(ethylcyclopentadienyl)(pyrrolyl)ruthenium adsorbed on a full inhibitor layer of acetic acid (bound by AcOH + OH* → C2H3O2* + H2O; 3.4 per nm²) on amorphous SiO2 with 4.1 OH per nm² (1.45 nm² cell) was studied in r²SCAN+rVV10 (remark: not checked against measurements; one patch of a glass that a learned potential made; the slab has a lower form), where its molecular adsorption energy (negative if bound) equals -0.75 eV.

MoCl5 adsorbed on a full inhibitor layer of trichloro(propyl)silane (bound by Si(nPr)Cl3 → SiC3H7* + 3 Cl*; 1.3 per nm²), less one molecule per cell, on clean W(110) (1.48 nm² cell) was studied in optB88-vdW//r²SCAN+rVV10 (remark: not checked against measurements; the inhibitors move aside, over an unknown barrier), where its molecular adsorption energy (negative if bound) equals -6.07 eV.